First-principles data

crystal; space group; case; method; remark; result
GaAgP2Se6; P-31c, no. 163; S(Se) center; r²SCAN+rVV10 with HSE06 band edges; -; "unpaired electrons (charge +1) 1; unpaired electrons (charge 0) 0.00"
corundum (Al2O3); -; Na(Al) center; r²SCAN with HSE06 band edges; further charges may be stable; "unpaired electrons (charge -1) 1; unpaired electrons (charge -2) 0.00"
Zn2Ge2As3P; C2, no. 5; Ce(Zn) center; r²SCAN with HSE06 band edges; -; unpaired electrons (charge +1) 1
Zr3O3N2; Cmcm, no. 63; Nb(Zr) center, at (0, 0.14, 0.56), Wyckoff 8f; r²SCAN with HSE06 band edges; further charges may be stable; "unpaired electrons (charge +1) 0.00; unpaired electrons (charge 0) 1; unpaired electrons (charge -1) 2; unpaired electrons (charge -3) 0.00"
Bi2Si3O9; P6_3/m, no. 176; V(Bi) center; r²SCAN with HSE06 band edges; further charges may be stable; "unpaired electrons (charge +1) 0.00; unpaired electrons (charge -1) 0.00; unpaired electrons (charge -2) 1; unpaired electrons (charge -3) 0.00"
cubic Sc2O3; Ia-3; F on O's site; r²SCAN with HSE06 band edges; -; "unpaired electrons (charge +1) 0.00; unpaired electrons (charge 0) 1; unpaired electrons (charge -1) 0.00"
rutile SnO2; P4_2/mnm, no. 136; As(O) center; r²SCAN with HSE06 band edges; further charges may be stable; "unpaired electrons (charge +3) 0.00; unpaired electrons (charge +1) 0.00; unpaired electrons (charge 0) 1"
Cd2HgMgS4; I-42m, no. 121; N(S) center; r²SCAN+rVV10 with HSE06 band edges; -; "unpaired electrons (charge +3) 2; unpaired electrons (charge +2) 1; unpaired electrons (charge +1) 0.00; unpaired electrons (charge -1) 0.00"
Mg4ZrN4; P-1; Al on Zr's site; r²SCAN with HSE06 band edges; -; "unpaired electrons (charge +2) 1; unpaired electrons (charge +1) 0.00; unpaired electrons (charge 0) 1; unpaired electrons (charge -1) 0.00"
InRbCs2P2; Ibam, no. 72; Cs(Rb) center; r²SCAN+rVV10 with HSE06 band edges; -; "unpaired electrons (charge +1) 1; unpaired electrons (charge 0) 0.00"
Cs3AsS4; Pnma; Cs vacancy, site 4c at 0.16 0.25 0.09; r²SCAN+rVV10 with HSE06 band edges; further charges may be stable; "unpaired electrons (charge 0) 1; unpaired electrons (charge -1) 0.00"
BiSb3O9; P2_1/m, no. 11; Si(Sb) center, 4f site at (0.47, 0.01, 0.7); r²SCAN with HSE06 band edges; -; "unpaired electrons (charge +2) 1; unpaired electrons (charge +1) 0.00; unpaired electrons (charge 0) 1; unpaired electrons (charge -1) 0.00"
Ba2ScSbO6; Fm-3m; O vacancy; r²SCAN with HSE06 band edges; further charges may be stable; "unpaired electrons (charge +2) 0.00; unpaired electrons (charge +1) 1; unpaired electrons (charge 0) 0.00"
Zn2CuCa2P3; P6_3/mmc, no. 194; V(P) center, 4f position, fractional coordinates 1/3, 2/3, 0.07; r²SCAN with HSE06 band edges; -; "unpaired electrons (charge +1) 0.00; unpaired electrons (charge 0) 1; unpaired electrons (charge -1) 0.00"
double perovskite YBa2SbO6; Fm-3m, no. 225; N(O) center; r²SCAN with HSE06 band edges; -; "unpaired electrons (charge +1) 2; unpaired electrons (charge 0) 1; unpaired electrons (charge -1) 0.00"
TaAlO4; C2/m, no. 12; Ti(Ta) center; r²SCAN with HSE06 band edges; -; "unpaired electrons (charge +2) 1; unpaired electrons (charge +1) 0.00; unpaired electrons (charge 0) 1; unpaired electrons (charge -1) 0.00"
hexagonal Li2O2; P6_3/mmc, no. 194; N(O) center; r²SCAN with HSE06 band edges; -; "unpaired electrons (charge +1) 0.00; unpaired electrons (charge 0) 1; unpaired electrons (charge -1) 0.00"
Ti2CaO5; Pbam, no. 55; Li(Ca) center; r²SCAN with HSE06 band edges; further charges may be stable; "unpaired electrons (charge +3) 0.00; unpaired electrons (charge 0) 1; unpaired electrons (charge -1) 0.00"
Sb2O3; Pccn; Cl on O's site, site 8e at 0.15 0.06 0.86; r²SCAN with HSE06 band edges; -; "unpaired electrons (charge +1) 0.00; unpaired electrons (charge 0) 1; unpaired electrons (charge -1) 0.00"
WO3; Pbcn, no. 60; Mo(W) center; r²SCAN with HSE06 band edges; Its formation energy is below zero at every Fermi level, so either the crystal takes up this defect in bulk, or a competing phase that would limit it isn't listed; "unpaired electrons (charge +3) 1; unpaired electrons (charge +2) 0.00; unpaired electrons (charge 0) 0.00"
MgCN2; P63/mmc; Li on Mg's site; r²SCAN with HSE06 band edges; further charges may be stable; "unpaired electrons (charge 0) 1; unpaired electrons (charge -1) 0.00"
MgCu2SiS4; Pmn2_1, no. 31; Mg(Si) center; r²SCAN with HSE06 band edges; -; "unpaired electrons (charge 0) 0.00; unpaired electrons (charge -1) 1; unpaired electrons (charge -2) 0.00"
monoclinic ZrO2; P21/c; Co on Zr's site; r²SCAN with HSE06 band edges; -; unpaired electrons (charge -3) 2
ordered Ga0.5Al0.5P; R3m, no. 160; P(Al) center; r²SCAN with HSE06 band edges; -; "unpaired electrons (charge +2) 0.00; unpaired electrons (charge +1) 1; unpaired electrons (charge 0) 0.00; unpaired electrons (charge -1) 1"